formula & space group & theory & result \\
\hline
KInAl$_2$Se$_4$ & I422, tetragonal & r2SCAN+rVV10 & volumetric mass density 4.29 g/cm³; cohesive energy 3.77 eV atom⁻¹ \\
PtCOCl2 & P42/m & r2SCAN+D4 & formation enthalpy -0.7 eV atom⁻¹ \\
Rb$_2$PdO$_2$ & Immm, orthorhombic & PBE & volumetric mass density 5.49 g/cm³; decomposition energy (negative if stable) -5 meV atom⁻¹; cohesive energy 3.24 eV atom⁻¹ \\
KFeO$_2$ & Pnma, orthorhombic & r2SCAN+U & volumetric mass density 3.21 g/cm³ \\